Formula & Case & Method & Remark & A$_{iso}$(¹³C) [MHz] & Anisotropic ¹³C HFC A$_{aniso}$ (A∥ = A$_{iso}$ + 2A_aniso) [MHz] & Spin density integrated over the atom's Voronoi cell [electrons] \\
\hline
4H-SiC & complex formed by F incorporated on the C sublattice and an interstitial N atom, 4H polytype, charge +1, spin 1/2, on the hexagonal site of C, about Cs symmetry, nucleus: C with 4 Si at 1.85 to 1.89 Å, 2.64 Å from the atom with the most spin, mean of 2 alike & PBEsol on HSE06 geometries & a lower, rearranged state exists & 1.71 & 2.77 & 0.022 \\